First-principles data

Formula & Case & Theory & Remark & Total-energy change from initial to final state [eV] \\
\hline
a C dangling bond (backed by three Si) near the interface of SiO2 on the polar faces of 4H-SiC & 0.8 Å into the 4H-SiC from interface 2, the C face, (000-1), of 4H-SiC against SiO2, total charge -1, reaction: C-H + H in a bond of the channel → bare C + H2 & r2SCAN meta-GGA & one path at one site in one model; the bonds that change differ from those named; only one step of a longer route, starting from an intermediate; the same calculation in HSE06 missed its lab check & 1.47 \\